beryllium-doped SiGe (F-43m) with a dopant concentration of 3.7×10²⁰ atoms/cm³ (1.56% of the silicon replaced), alloy with chemical order, periodic uncharged dopants, r2SCAN-optimized lattice of the undoped material, site-symmetry group -43m | DFT-r2SCAN (remark: not checked against measurements) | mean NN distance dNN of Be 2.254 Å | off-centre displacement of beryllium 0.00 Å | average nearest-neighbor distance of the replaced atom in the undoped crystal 2.402 Å